DFT results

- Pt$_3$Fe$_5$ in I4/mmm, no. 139, lattice fixed to that of Fe$_5$Co$_3$: MACE-MPA-0 (machine-learned potential) elastic constant C11 564.0 GPa, elastic constant C12 114.6 GPa, elastic constant C13 371.3 GPa, elastic constant C33 330.9 GPa, elastic constant C44 195.7 GPa
- Cu$_3$Hg$_5$ in P4/mmm, no. 123: GGA-PBEsol (remark: doubtful: the cell is unstable against strain in DFT) elastic constant C11 96.72 GPa, elastic constant C12 95.21 GPa, elastic constant C13 79.14 GPa, elastic constant C33 83.77 GPa, elastic constant C44 -18.25 GPa
- TaIr in Pm-3m: GGA-PBEsol (remark: doubtful: the cell is unstable against strain in DFT) elastic constant C11 128.8 GPa, elastic constant C12 361.3 GPa, elastic constant C44 73.40 GPa
- InScB2N4 in I-42m, on the lattice of InGaB2N4: r²SCAN elastic constant C11 348.8 GPa, elastic constant C12 198.0 GPa, elastic constant C13 237.9 GPa, elastic constant C33 495.4 GPa, elastic constant C44 -18.85 GPa
- Li3N in Pm-3m: CHGNet 0.3.0 (machine-learned potential) elastic constant C11 65.43 GPa, elastic constant C12 24.67 GPa, elastic constant C44 -2.12 GPa
- Ti$_2$Al$_3$Ta$_2$ in R$\bar{3}$m, no. 166: PET-OMat-S (machine-learned potential) elastic constant C11 199.1 GPa, elastic constant C12 103.2 GPa, elastic constant C13 80.35 GPa, elastic constant C33 218.9 GPa, elastic constant C44 27.05 GPa
- NiCo3 in P4/mmm: MEAM (force field) elastic constant C11 161.3 GPa, elastic constant C12 224.9 GPa, elastic constant C13 185.0 GPa, elastic constant C33 226.1 GPa, elastic constant C44 125.3 GPa
- Au$_2$Cu$_2$AgNi$_3$ in R3m, no. 160: MACE-MPA-0 (machine-learned potential) elastic constant C11 218.5 GPa, elastic constant C12 118.4 GPa, elastic constant C13 83.47 GPa, elastic constant C33 243.3 GPa, elastic constant C44 12.43 GPa
- UFe4Si4 in I4/m: SevenNet-0 (machine-learned potential) (remark: not the ground state) elastic constant C11 158.4 GPa, elastic constant C12 161.1 GPa, elastic constant C13 61.94 GPa, elastic constant C33 275.1 GPa, elastic constant C44 37.78 GPa
- TlBa$_2$SbO$_6$ in R$\bar{3}$, no. 148: GGA-PBEsol (remark: doubtful: the cell is unstable against strain in DFT) elastic constant C11 152.9 GPa, elastic constant C12 139.1 GPa, elastic constant C13 82.59 GPa, elastic constant C33 199.0 GPa, elastic constant C44 20.78 GPa
- SnC$_{12}$Si in R3m, no. 160: PET-OMat-S (machine-learned potential) elastic constant C11 585.5 GPa, elastic constant C12 87.95 GPa, elastic constant C13 39.55 GPa, elastic constant C33 85.13 GPa, elastic constant C44 -626.3 GPa
- Ca$_3$OTe$_2$ in P$\bar{3}$m1, no. 164: SevenNet-0 (machine-learned potential) (remark: doubtful: the cell is unstable against strain in DFT) elastic constant C11 54.40 GPa, elastic constant C12 66.73 GPa, elastic constant C13 34.95 GPa, elastic constant C33 86.63 GPa, elastic constant C44 31.36 GPa
- Cu$_3$YP$_2$ in P$\bar{3}$m1, no. 164: PET-OMat-S (machine-learned potential) elastic constant C11 207.8 GPa, elastic constant C12 95.58 GPa, elastic constant C13 70.14 GPa, elastic constant C33 147.4 GPa, elastic constant C44 18.86 GPa
- RuTa$_2$Hf$_3$N$_6$ in P3m1, no. 156: SevenNet-l3i5 (machine-learned potential) elastic constant C11 394.7 GPa, elastic constant C12 205.6 GPa, elastic constant C13 148.8 GPa, elastic constant C33 408.3 GPa, elastic constant C44 -300.8 GPa
- Ag$_4$HgAs$_2$ in R$\bar{3}$m, no. 166: PET-OMat-S (machine-learned potential) elastic constant C11 41.17 GPa, elastic constant C12 121.2 GPa, elastic constant C13 51.41 GPa, elastic constant C33 55.95 GPa, elastic constant C44 -33.28 GPa
- BiSnAs$_2$ in R3m, no. 160: LDA (remark: doubtful: the cell is unstable against strain in DFT) elastic constant C11 84.12 GPa, elastic constant C12 40.25 GPa, elastic constant C13 26.02 GPa, elastic constant C33 60.33 GPa, elastic constant C44 -2.53 GPa